crystal	space group	functional	remark	result
Zr2In2N	R-3m	HSE	-	density of states within about 0.2 eV of the Fermi level 0.368 states/eV per atom
Ti3Pd2	I4/mmm	HSE	doubtful: it includes the strain energy of another functional's geometry	energy of formation -0.5 eV/atom